Calculated properties

freestanding (101)-oriented tetragonal ZrO$_2$ (P42/nmc) thin film with a thickness of 5 cation layers, Miller indices referred to a 3.6 × 3.6 × 5.2 Å cell, 3 HCl adsorbed per 45 Å² surface cell on each side by one-shot HSE06 on r2SCAN+rVV10 orbitals and geometries (remark: not checked against measurements; sensitive to the arrangement of H; the k-mesh can miss a band edge) => IP (average of both sides) 8.27 eV, EA (average of both surfaces) 3.25 eV, computed band gap E$_g$ (counting any surface states) 5.0 eV
freestanding (112)-oriented tetragonal HfO$_2$ (P42/nmc) thin film with a thickness of 8 cation layers, Miller indices referred to a 3.6 × 3.6 × 5.2 Å cell, 1 HF adsorbed per 36 Å² surface cell on each side by r2SCAN+rVV10 (remark: not checked against measurements; it may have no barrier to the lower form; sensitive to the arrangement of H; only metastable; the k-mesh can miss a band edge) => IP (average of both sides) 8.34 eV, EA (average of both surfaces) 3.49 eV, computed band gap E$_g$ (counting any surface states) 4.8 eV
a free-standing (110) film of 8 cation layers cut from polar orthorhombic (Pca21) Hf0.5Zr0.5O2, polar axis c, Hf and Zr in alternate planes, with 1 × (O replaced by 2 Cl) on each face per 37 Å² cell by one-shot HSE06 on r2SCAN+rVV10 orbitals and geometries (remark: not checked against measurements; the k-mesh can miss a band edge) => IP (average of both sides) 9.04 eV, EA (average of both surfaces) 3.83 eV, computed band gap E$_g$ (counting any surface states) 5.2 eV
polar o-phase (Pca21) HfO$_2$ (001) film with 6 layers of metal ions and vacuum on both sides, polar axis c, 1×2 cell, with 2 × (OH⁻ added on the positive face and H⁺ added on the negative face), doped with 1 Al for Hf and 1 interstitial H per 52 Å² cell, dopants in the outermost cation layer at the polarization's positive face by r2SCAN+rVV10 (remark: not checked against measurements; sensitive to the arrangement of H; the k-mesh can miss a band edge) => ionisation potential at the positive polar surface 6.66 eV, ionisation potential at the negatively polarised face 5.88 eV, E$_{vac}$ − E$_{CBM}$ at the positive polar face 2.42 eV, electron affinity (EA) on the face with negative polarisation charge 1.64 eV, computed band gap E$_g$ (counting any surface states) 4.2 eV
a free-standing (100) film of 6 cation layers cut from θ (C2/m) Al2O3, indexed on a 11.8 × 2.9 × 5.6 Å cell, bare by r2SCAN+rVV10 (remark: the same calculation in HSE06 missed its lab check; the k-mesh can miss a band edge) => ionisation potential from the bulk valence band maximum averaged over the two faces 7.03 eV
a free-standing (110) film of 10 cation layers cut from rock salt (Fm-3m) MgO, 2×2 cell, with 2 × (O replaced by NH) on each face per 50 Å² cell by r2SCAN+rVV10 (remark: not checked against measurements; sensitive to the arrangement of H; the k-mesh can miss a band edge) => higher of the two faces' vacuum levels minus the valence band edge energy 4.21 eV, ionization energy of the surface with the lower vacuum level 3.99 eV, electron affinity of the surface with the higher vacuum level 2.37 eV, depth of the conduction band minimum below the lower of the two surface vacuum levels 2.15 eV, computed band gap E$_g$ (counting any surface states) 1.8 eV
isolated slab of 6 cation layers cleaved from bulk rutile SnO$_2$ (P42/mnm) along the (101) plane, HCl coverage of 1 per 27 Å² on each side by r2SCAN+rVV10 (remark: not checked against measurements; sensitive to the arrangement of H; the k-mesh can miss a band edge) => IP (average of both sides) 8.20 eV, EA (average of both surfaces) 6.27 eV, computed band gap E$_g$ (counting any surface states) 1.9 eV
freestanding anatase (I41/amd) TiO$_2$ (100) slab with 8 cation layers, cell: 2×1, cell area: 72 Å², H$_2$O uptake: 2 per face per cell by r2SCAN+rVV10 (remark: not checked against measurements; sensitive to the arrangement of H; the k-mesh can miss a band edge) => IP (average of both sides) 7.11 eV, EA (average of both surfaces) 4.29 eV, computed band gap E$_g$ (counting any surface states) 2.8 eV
substrate-free film of 10 cation layers cut parallel to (11-20) from a wurtzite-type AlN crystal (P63mc), H$_2$O coverage of 3 per 27 Å² on each side by one-shot HSE06 on r2SCAN+rVV10 orbitals and geometries (remark: this method missed its lab check; sensitive to the arrangement of H; the k-mesh can miss a band edge) => ionisation potential from the bulk valence band maximum averaged over the two faces 6.77 eV
polar o-phase (Pca21) HfO$_2$ (001) film with 6 layers of metal ions and vacuum on both sides, polar c axis, 1×2 cell, 2 OH⁻ on the P+ face and 2 H⁺ on the P− face, 2 Sc_Hf + 1 V_O per 52 Å² cell, Sc in the outermost cation layer of the P− face by r2SCAN+rVV10 (remark: not checked against measurements; sensitive to the arrangement of H; the k-mesh can miss a band edge) => ionisation potential at the positive polar surface 6.71 eV, ionisation potential at the negatively polarised face 5.60 eV, E$_{vac}$ − E$_{CBM}$ at the positive polar face 2.87 eV, electron affinity (EA) on the face with negative polarisation charge 1.76 eV, computed band gap E$_g$ (counting any surface states) 3.8 eV
a free-standing (10-10) film of 8 cation layers cut from wurtzite (P63mc) GaN, bare by r2SCAN+rVV10 (remark: not checked against measurements; the k-mesh can miss a band edge) => IP (average of both sides) 5.93 eV, EA (average of both surfaces) 3.92 eV, computed band gap E$_g$ (counting any surface states) 2.0 eV
8-cation-layer CeO$_2$(110) slab (fluorite, Fm-3m) in vacuum, equilibrium in-plane lattice, per-area values based on the as-cut area, adsorbate-free by r2SCAN+rVV10 (remark: not checked against measurements; the k-mesh can miss a band edge) => IP (average of both sides) 5.25 eV, EA (average of both surfaces) 3.33 eV, computed band gap E$_g$ (counting any surface states) 1.9 eV
isolated ZnO(100) slab of 5 cation planes built from the B1 (Fm-3m) phase, bare surfaces by one-shot HSE06 on r2SCAN+rVV10 orbitals and geometries (remark: not checked against measurements; the k-mesh can miss a band edge) => IP (average of both sides) 6.19 eV, EA (average of both surfaces) 3.66 eV, computed band gap E$_g$ (counting any surface states) 2.5 eV
polar o-phase (Pca21) HfO$_2$ (001) film with 6 layers of metal ions and vacuum on both sides, 1×2 slab, polar c axis, OH⁻ and H⁺ adsorbed on the positive and negative faces respectively (2 each), 1 Mg-for-Hf substitution and 1 O vacancy, counts per 52 Å² cell, dopants mid-slab by r2SCAN+rVV10 (remark: not checked against measurements; the doped film is only metastable; sensitive to the arrangement of H; the k-mesh can miss a band edge) => ionisation potential at the positive polar surface 6.67 eV, ionisation potential at the negatively polarised face 5.61 eV, E$_{vac}$ − E$_{CBM}$ at the positive polar face 2.67 eV, electron affinity (EA) on the face with negative polarisation charge 1.61 eV, computed band gap E$_g$ (counting any surface states) 4.0 eV